Computed values

trigonal Cr2Se3 in No. 163, Co_Cr center (site 2 of 3), 1 in 16 | r2SCAN meta-GGA | lattice parameter along the a axis: 6.322 Å